{"compound": "(100) CuPtZr4 surface", "space_group": "I422", "system": "10.0 Å film", "method": "r²SCAN", "average distance from each atom to its closest neighbor [Å]": 2.729, "film thickness (nucleus to nucleus) [Å]": 8.268, "shortest nearest-neighbor distance [Å]": 2.640}
{"compound": "ScAuAg", "space_group": "P4/nmm", "system": "(100) surface, 3.5 Å film", "method": "r²SCAN", "average distance from each atom to its closest neighbor [Å]": 2.691, "film thickness (nucleus to nucleus) [Å]": 3.173, "shortest nearest-neighbor distance [Å]": 2.672}
{"compound": "(010) NiCo8Fe2Mn surface", "space_group": "Cmm2", "system": "5.2 Å film", "method": "PBEsol", "average distance from each atom to its closest neighbor [Å]": 2.432, "film thickness (nucleus to nucleus) [Å]": 3.781, "shortest nearest-neighbor distance [Å]": 2.411}
{"compound": "CoNi", "space_group": "P-3m1", "system": "(10-11) surface, 8.2 Å film", "method": "PBEsol", "average distance from each atom to its closest neighbor [Å]": 2.372, "film thickness (nucleus to nucleus) [Å]": 7.799, "shortest nearest-neighbor distance [Å]": 2.347}
{"compound": "(100) Zn9Hf2Sc surface", "space_group": "C2/m", "system": "4.2 Å film", "method": "r²SCAN", "average distance from each atom to its closest neighbor [Å]": 2.548, "film thickness (nucleus to nucleus) [Å]": 2.797, "shortest nearest-neighbor distance [Å]": 2.404}
{"compound": "(11-20) Ga2IrBa surface", "space_group": "R-3m", "system": "12.8 Å film", "method": "r²SCAN", "average distance from each atom to its closest neighbor [Å]": 2.718, "film thickness (nucleus to nucleus) [Å]": 11.61, "shortest nearest-neighbor distance [Å]": 2.453}
{"compound": "(11-20) NbTaTi2C3 surface", "space_group": "R3m", "system": "7.7 Å film", "method": "r²SCAN", "average distance from each atom to its closest neighbor [Å]": 2.072, "film thickness (nucleus to nucleus) [Å]": 6.269, "shortest nearest-neighbor distance [Å]": 2.008}
{"compound": "(10-10) Cu4Ti3Ge2 surface", "space_group": "P-62m", "system": "21.2 Å film", "method": "r²SCAN", "average distance from each atom to its closest neighbor [Å]": 2.440, "film thickness (nucleus to nucleus) [Å]": 19.94, "shortest nearest-neighbor distance [Å]": 2.359}
{"compound": "AgCu3", "space_group": "Imma", "system": "(001) surface, 7.4 Å film", "method": "r²SCAN", "average distance from each atom to its closest neighbor [Å]": 2.521, "film thickness (nucleus to nucleus) [Å]": 5.612, "shortest nearest-neighbor distance [Å]": 2.466}
{"compound": "(001) VZnO3 surface", "space_group": "Pnma", "system": "5.0 Å film", "method": "r²SCAN", "average distance from each atom to its closest neighbor [Å]": 1.822, "film thickness (nucleus to nucleus) [Å]": 4.449, "shortest nearest-neighbor distance [Å]": 1.642}
{"compound": "(001) Ti5Se4 surface", "space_group": "I4/m", "system": "3.4 Å film", "method": "r²SCAN", "average distance from each atom to its closest neighbor [Å]": 2.504, "film thickness (nucleus to nucleus) [Å]": 2.721, "shortest nearest-neighbor distance [Å]": 2.500}
{"compound": "(110) PdCoTi2 surface", "space_group": "P4/mmm", "system": "5.9 Å film", "method": "r²SCAN", "remark": "doubtful", "average distance from each atom to its closest neighbor [Å]": 2.551, "film thickness (nucleus to nucleus) [Å]": 4.187, "shortest nearest-neighbor distance [Å]": 2.466}
{"compound": "Be2Hf", "space_group": "P6/mmm", "system": "(11-20) surface, 11.3 Å film", "method": "r²SCAN", "average distance from each atom to its closest neighbor [Å]": 2.327, "film thickness (nucleus to nucleus) [Å]": 9.367, "shortest nearest-neighbor distance [Å]": 2.159}
{"compound": "(110) Fe2CrV surface", "space_group": "F-43m", "system": "4.0 Å film", "method": "PBEsol", "average distance from each atom to its closest neighbor [Å]": 2.241, "film thickness (nucleus to nucleus) [Å]": 2.022, "shortest nearest-neighbor distance [Å]": 2.167}
{"compound": "NbCoP", "space_group": "Pnma", "system": "(010) surface, 5.4 Å film", "method": "r²SCAN", "average distance from each atom to its closest neighbor [Å]": 2.312, "film thickness (nucleus to nucleus) [Å]": 3.798, "shortest nearest-neighbor distance [Å]": 2.160}
{"compound": "PtTaTe5", "space_group": "Cmcm", "system": "sheet, 2 layers", "method": "r2SCAN+D3(BJ)", "average distance from each atom to its closest neighbor [Å]": 2.722, "geometric thickness (center to center of the outermost atoms) [Å]": 11.28, "mean layer spacing [Å]": 6.768}
{"compound": "Rb2PdPtO4", "space_group": "Amm2", "system": "(010) surface, 7.3 Å film", "method": "r²SCAN", "average distance from each atom to its closest neighbor [Å]": 2.156, "film thickness (nucleus to nucleus) [Å]": 4.644, "shortest nearest-neighbor distance [Å]": 1.949}
{"compound": "(0001) SnAu2Sb2 surface", "space_group": "R-3m", "system": "8.0 Å film", "method": "r²SCAN", "average distance from each atom to its closest neighbor [Å]": 2.731, "film thickness (nucleus to nucleus) [Å]": 5.777, "shortest nearest-neighbor distance [Å]": 2.681}
{"compound": "(001) calcium metagermanate surface", "space_group": "C2/c", "system": "5.4 Å film", "method": "HSE06", "average distance from each atom to its closest neighbor [Å]": 1.876, "film thickness (nucleus to nucleus) [Å]": 4.522, "shortest nearest-neighbor distance [Å]": 1.716}
{"compound": "(010) Sn4SeTe3 surface", "space_group": "P2/c", "system": "8.8 Å film", "method": "PBEsol", "average distance from each atom to its closest neighbor [Å]": 2.896, "film thickness (nucleus to nucleus) [Å]": 6.763, "shortest nearest-neighbor distance [Å]": 2.778}
{"compound": "CuIrS2", "space_group": "C2/m", "system": "(100) surface, 11.7 Å film", "method": "HSE06", "average distance from each atom to its closest neighbor [Å]": 2.329, "film thickness (nucleus to nucleus) [Å]": 10.97, "shortest nearest-neighbor distance [Å]": 2.204}
{"compound": "CaMgIn", "space_group": "Pnma", "system": "(001) surface, 4.4 Å film", "method": "r²SCAN", "average distance from each atom to its closest neighbor [Å]": 2.977, "film thickness (nucleus to nucleus) [Å]": 2.879, "shortest nearest-neighbor distance [Å]": 2.887}
{"compound": "Cr2O3", "system": "(010) film, about 8 Å thick, with V for the outermost Cr", "method": "PBEsol", "average distance from each atom to its closest neighbor [Å]": 1.935, "geometric thickness (center to center of the outermost atoms) [Å]": 6.598, "distance from a substituted site to the nearest host atom in the film [Å]": 1.890}
{"compound": "Ba2AuSi", "space_group": "R3m", "system": "(11-20) surface, 4.4 Å film", "method": "r²SCAN", "average distance from each atom to its closest neighbor [Å]": 2.838, "film thickness (nucleus to nucleus) [Å]": 2.496, "shortest nearest-neighbor distance [Å]": 2.456}
{"compound": "(0001) tin ditelluride surface", "space_group": "P-3m1", "system": "11.4 Å film", "method": "PBEsol", "average distance from each atom to its closest neighbor [Å]": 2.987, "film thickness (nucleus to nucleus) [Å]": 8.881, "shortest nearest-neighbor distance [Å]": 2.966}
{"compound": "Pt2HfS2Se4", "space_group": "C2/m", "system": "sheet, 1 layer", "method": "HSE06+D3", "average distance from each atom to its closest neighbor [Å]": 2.471, "geometric thickness (center to center of the outermost atoms) [Å]": 3.131, "cell length a [Å]": 3.651, "unit-cell edge length b [Å]": 18.31}
{"compound": "(100) NiLaGe3 surface", "space_group": "I4mm", "system": "4.4 Å film", "method": "r²SCAN", "average distance from each atom to its closest neighbor [Å]": 2.532, "film thickness (nucleus to nucleus) [Å]": 2.661, "shortest nearest-neighbor distance [Å]": 2.335}
{"compound": "YTe2", "system": "(100) film, about 11 Å thick, with Se for the outermost Te", "method": "PBEsol", "average distance from each atom to its closest neighbor [Å]": 2.976, "geometric thickness (center to center of the outermost atoms) [Å]": 9.788, "distance from a substituted site to the nearest host atom in the film [Å]": 2.728}
{"compound": "(001) monoclinic lanthanum tantalate surface", "space_group": "P21/c", "system": "3.8 Å film", "method": "PBEsol", "average distance from each atom to its closest neighbor [Å]": 1.960, "film thickness (nucleus to nucleus) [Å]": 3.280, "shortest nearest-neighbor distance [Å]": 1.813}
{"compound": "(11-20) Ti4SiC2Sb surface", "space_group": "P-6m2", "system": "4.7 Å film", "method": "r²SCAN", "average distance from each atom to its closest neighbor [Å]": 2.180, "film thickness (nucleus to nucleus) [Å]": 4.163, "shortest nearest-neighbor distance [Å]": 1.981}
{"compound": "(100) RhBaGe3 surface", "space_group": "I4mm", "system": "4.5 Å film", "method": "r²SCAN", "average distance from each atom to its closest neighbor [Å]": 2.633, "film thickness (nucleus to nucleus) [Å]": 3.009, "shortest nearest-neighbor distance [Å]": 2.426}
{"compound": "(101) GaCoFe4 surface", "space_group": "P4/mmm", "system": "10.8 Å film", "method": "r²SCAN", "average distance from each atom to its closest neighbor [Å]": 2.444, "film thickness (nucleus to nucleus) [Å]": 9.987, "shortest nearest-neighbor distance [Å]": 2.379}